First-principles data

amorphous indium gallium zinc oxide with an atomic ratio of In:Ga:Zn = 2:1:1, In atom (neighbours O at 2.10, 2.11, 2.20 and 2.22 Å; H at 1.80 Å; nearest metal In at 3.28 Å; 1.8 Å from the defect) at an O vacancy holding one H (charge +1; as H on metal; the missing O was bonded to 3 In and 1 Zn; nearest metals In at 1.9 Å, In at 2.5 Å, Zn at 2.6 Å, In at 2.7 Å and In at 3.3 Å) by HSE06 on r2SCAN geometries (remark: such values missed their lab check, which had only other elements; a learned potential made the glass; includes a lasting rearrangement of the glass) => quadrupole coupling C_Q of ¹¹⁵In -251 MHz, field-gradient asymmetry η 0.29
amorphous indium gallium zinc oxide with an atomic ratio of In:Ga:Zn = 3:1:1, In atom (bonded to 6 O; 3.61 Å from the defect) at an O vacancy (charge 0; the missing O was bonded to 4 In; nearest metals In at 1.9 Å, In at 2.0 Å, In at 2.6 Å, In at 2.6 Å and In at 3.6 Å) by r2SCAN (remark: such values missed their lab check, which had only other elements; a learned potential made the glass) => quadrupole coupling C_Q of ¹¹⁵In -170 MHz, field-gradient asymmetry η 0.89
indium gallium oxide (amorphous, 1 In per 5 Ga), In atom (bonded to 6 O; 2.98 Å from the defect) at interstitial H (charge +1; as a hydroxyl; nearest metals Ga at 2.4 Å, Ga at 2.5 Å, In at 2.5 Å, Ga at 2.8 Å and Ga at 2.9 Å) by HSE06 on r2SCAN geometries (remark: such values missed their lab check, which had only other elements; a learned potential made the glass) => quadrupole coupling C_Q of ¹¹⁵In 293 MHz
amorphous indium gallium zinc oxide with an atomic ratio of In:Ga:Zn = 4:1:1, In atom (bonded to 5 O; 3.20 Å from the defect) at interstitial H (charge +1; as a hydroxyl; nearest metals In at 2.6 Å, In at 2.6 Å, In at 2.7 Å, In at 3.2 Å and In at 3.5 Å) by LAK on r2SCAN geometries (remark: such values missed their lab check, which had only other elements; a learned potential made the glass; the structure isn't a minimum in HSE06) => quadrupole coupling C_Q of ¹¹⁵In 270 MHz